DFT results

## ZnGa2S2Te2 (C2)
HSE results
calculated smallest direct gap: 1.804 eV
shear modulus (Hill average): 24.23 GPa
Young's modulus (Hill average): 60.47 GPa
Poisson's ratio (Hill average): 0.248
longitudinal speed of sound in a polycrystal: 3.901 km/s
transverse speed of sound in a polycrystal: 2.259 km/s

## ordered In0.5Ga0.5Sb (P-4m2), +1.8% shear strain between [110] and [001]
r2SCAN+D3(BJ)+SOC results
energy relative to the unstrained cell: 0.993 meV/atom
shear stress: 0.578 GPa

## Zr2Ge (P4/nmm)
r²SCAN results
phonon-limited resistivity at 300 K: 40.8 μΩ cm

## RbHS (Cmcm), at 3 GPa, started as Cmcm
DD-r2SCANH results
calculated band gap: 6.00 eV

## BaPt4Cd (F-43m)
GGA-PBEsol results
density of states within about 0.2 eV of the Fermi level: 0.741 states/eV per atom

## KNbO2 (R3m)
GGA-PBEsol results
static dielectric constant: 11.3

## CuIn3P2Te2 (P-4m2)
PET-OMat-S+D3(BJ) (machine-learned potential) results
remark: without LO-TO splitting
highest zone-center phonon frequency: 306 cm-1

## chalcopyrite CuGaTe2
r²SCAN results
lowest optical phonon at the zone centre (negative if imaginary): 59.70 cm⁻¹